Rh(CH<sub>2</sub>CHCH)(ads) → Rh(ads) + CH<sub>2</sub>CHCH(ads) on Rh(111) by rev-vdW-DF2 → stretched Rh-C bond length in the TS geometry (bond breaking) 2.67 Å, TS imaginary mode frequency with a frozen slab (absolute value) 143 cm⁻¹, q<sub>ads</sub>(TS), net Bader charge -0.25 e, zero-point energy correction to the forward activation energy -0.04 eV